According to HSE06 hybrid DFT, Al on Ga's site next to a vacancy of Ga in β-Ga2O3 (C2/m) (charge -1, spin 1, on the Ga site with 4 O at a mean 1.84 Å and the Ga site with 4 O at a mean 1.84 Å, about C2h symmetry, nucleus: Ga with 4 O at 1.82 to 1.86 Å, 4.28 Å from the atom with the most spin, mean of 2 alike) has a ⁶⁹Ga nuclear quadrupole coupling eQV_zz/h of 15.8 MHz, an EFG asymmetry parameter η of 0.77 and a spin-up minus spin-down electron count in the atom's Voronoi cell of 0.000 electrons.

At the r²SCAN on HSE06 geometries level, V(N)–Fe(Ga) in wurtzite GaN (charge 0, spin 2, about Cs symmetry, nucleus: Ga with 4 N at 1.91 to 1.96 Å, 3.21 Å from the atom with the most spin, mean of 2 alike) shows a ⁶⁹Ga nuclear quadrupole coupling eQV_zz/h of -8.46 MHz and a spin-up minus spin-down electron count in the atom's Voronoi cell of 0.007 electrons.